Simulation summary

Compound & Space group & Functional & Result \\
\hline
Ta$_{2}$Nb$_{2}$VC$_{5}$ & R3m, #160 & MACE-MPA-0 (machine-learned potential) & Voigt–Reuss–Hill shear modulus 193.8 GPa; Hill-averaged Young's modulus 486.7 GPa; C11 587.6 GPa; C12 194.2 GPa; C13 225.9 GPa; C33 526.7 GPa \\
Ag$_{5}$Au$_{3}$ & P2/m, #10 & EAM (force field) & Voigt–Reuss–Hill shear modulus 32.32 GPa; Hill-averaged Young's modulus 88.70 GPa; isotropic Poisson ratio (VRH) 0.372; v$_{L}$ (polycrystal) 3.380 km s⁻¹; transverse sound velocity v$_{t}$ of the polycrystalline aggregate 1.524 km s⁻¹; Debye temperature from elastic constants 199.6 K \\